DFT results

According to r²SCAN, Sn at the In position in InGaZnO4 (P2/m, monoclinic) (Ga and Zn ordered in rows, charge +1, on the In site with 6 O at 2.17 to 2.23 Å, atom: Sn with 6 O at 2.08 to 2.13 Å, part of the defect) has a ground-state Bader charge of Sn of 2.49 e.